DFT results

Within the RPA on the bulk modulus (on r2SCAN's orbitals), La2NiSn6 (Amm2) is found to have a bulk modulus by the RPA of 72.7 GPa.
Within the RPA on the bulk modulus (on r2SCAN's orbitals), HgCd4S5 (I-4) is found to have a bulk modulus by the RPA of 67.4 GPa.
B1 ScS was studied in the RPA on the bulk modulus (on r2SCAN's orbitals), where its bulk modulus by the RPA equals 105 GPa.
AsTe₅ (P-3m1) was studied in the RPA on the bulk modulus (on r2SCAN's orbitals), where its bulk modulus by the RPA equals 55.6 GPa.
Within the RPA on the bulk modulus (on r2SCAN's orbitals), Mg₂ZnSe₂S (Cmc2₁) is found to have a bulk modulus by the RPA of 59.4 GPa.
Within the RPA on the bulk modulus (on r2SCAN's orbitals), Si₃As₄ (P-43m) is found to have a bulk modulus by the RPA of 68 GPa.
Within the RPA on the bulk modulus (on r2SCAN's orbitals), Zr₂Si (I4/mcm) is found to have a bulk modulus by the RPA of 134.3 GPa.
Within the RPA on the bulk modulus (on r2SCAN's orbitals), ThNiIn (P-62m) is found to have a bulk modulus by the RPA of 107 GPa.